{"formula": "the reaction Zn(C2H5)* + H* → Zn* + C2H6* on Mo(110)", "xc": "optB88-vdW//rev-vdW-DF2", "remark": "the same calculation in rev-vdW-DF2 missed its lab check; only an estimate, as no saddle converged", "Ea relative to separately adsorbed reactants [eV]": 1.10}
{"formula": "reaction Ru(acac)* + O* → Ru* + CH3C(O)2CHC(CH3)O* on Ru(10-15)", "case": "acac: acetylacetonate", "xc": "rev-vdW-DF2", "remark": "this method missed its lab check; a much lower path may exist", "Ea relative to separately adsorbed reactants [eV]": 2.48}